MoSi2-type Au2Al (No. 139), point defect Sn_Al, 1 in 16 | r²SCAN+SOC | average DOS within approximately ±0.4 eV of the Fermi level 0.232 states/eV per atom